First-principles data

crystal; space group; functional; result
Tl2OsCl6; I4/mmm; r2SCAN+rVV10; "m_e* (∥ ab) 6.7 mₑ; electron effective mass along c 4.4 mₑ"
Cu2AgCsSe2; C2/m; r2SCAN+rVV10; "effective mass of electrons along the crystallographic b axis 0.37 mₑ; effective mass m_n* for electrons 4° away from the a axis 0.50 mₑ; conduction-band effective mass at 4° from the normal to the (001) plane 3.3 mₑ"